Computed values

We ran r²SCAN+rVV10 on Ag2SiSe3 (Cmc21) and found that its bulk modulus is 47 GPa.

When Mg2NF (I41/amd) is calculated with r²SCAN+rVV10, the rigidity modulus is 79 GPa and the Young's modulus is 192 GPa.